First-principles data

Crystal, Case, Theory, Remark, Shortest F_ads–In_surf bond distance [Å], Shortest Mo_ads–O_surf bond distance [Å], Largest Mo-F bond length change upon adsorption [Å]
MoF6 on the clean bixbyite In2O3(111) surface, "coverage 0.56 per nm², intact", r²SCAN+rVV10, "partly dissociated, with a bond stretched by over 18%; at best metastable, as a reacted form is lower in r2SCAN+rVV10; a bond of the surface opens", 2.12, 1.82, 0.349